{"formula": "Bi6SnSe10", "sg": "#166", "xc": "r2SCAN+rVV10", "first-order pressure coefficient of the electronic gap [meV/GPa]": -121, "computed band gap volume deformation potential [eV]": 3.92, "computed direct band gap deformation potential ∂Eg,dir/∂ln V [eV]": 3.92, "bulk modulus under hydrostatic loading [GPa]": 32.3}